Calculated properties

SevenNet-0 (machine-learned potential) predicts that the neutral point defect Oᵢ in ZrPd₁₂Bi₃ (P4/mmm) (32-atom supercell, elemental reference states) has a defect formation enthalpy ΔH_f of -0.18 eV.
LDA predicts that the neutral point defect v_Ga (site 4 of 4) in Ga₂AlP₃ (Cm) (36-atom supercell, elemental reference states) (remark: doubtful: it includes the strain energy of another functional's geometry) has a defect formation enthalpy ΔH_f of 4.69 eV.
r²SCAN+D3(BJ) predicts that a neutral Se-on-Mo antisite (next to 3 S and 3 Te) in Mo2S2SeTe (P3m1) (24-atom cell, from the pure elements) has a defect formation enthalpy ΔH_f of 4.86 eV.
HSE06 gives the neutral point defect Ni_Ti (next to 5 Ge) in Ti₄NbNi₃Ge₄ (Pm) (24-atom supercell, elemental reference states) (remark: doubtful: it includes the strain energy of another functional's geometry) a defect formation enthalpy ΔH_f of 1.64 eV.